Ir1 Mg5 Rh2 (No. 139)
functional: r²SCAN
reflectance (450 nm): 55 %
reflectance (550 nm): 64 %
reflectance (633 nm): 64 %
reflectance (650 nm): 63 %

Ba8Rh3Pt (R-3m)
functional: r2SCAN+rVV10
unscreened plasma energy of free electrons: 2.86 eV
least unscreened plasma energy over polarisations: 2.73 eV
lowest plasmon: 5.67 eV
sunlight absorbed by an opaque piece: 57 %
daylight through a 10 nm film: 37 %
width of hyperbolic range: 0.00 eV